r²SCAN gives AgBa2Ga4Sn3 (#115) a hyperbolic bandwidth of 0.00 eV and an absorptive part ε2 of the interband dielectric function averaged from 800 to 2500 nm of 36. r²SCAN predicts that Au9Ca3Ga2 (#58) has a main component Vzz of the EFG tensor at Ga of -4.12 ×10²¹ V/m², a quadrupole asymmetry parameter for gallium of 0.39, a magnitude of CQ(Ga) of 17.1 MHz and a highest Ga NQR frequency of 8.74 MHz.